Task: estimate the r2SCAN+rVV10 result for Tl2AgU2Te6 (C2/m, no. 12).
Answer: formation energy relative to the convex hull 99 meV per atom, energy of cohesion 3.77 eV per atom, D_calc 7.48 g cm⁻³ and formation energy E_f calculated with spin–orbit coupling (SOC) -0.588 eV per atom

Task: estimate the r²SCAN result for Mg7TiH16 (Fm-3m, no. 225).
Answer: plasma frequency 1.56 eV, r.m.s. Fermi speed 4.86 ×10⁵ m/s and product of resistivity and mean free path 104 ×10⁻¹⁶ Ω m²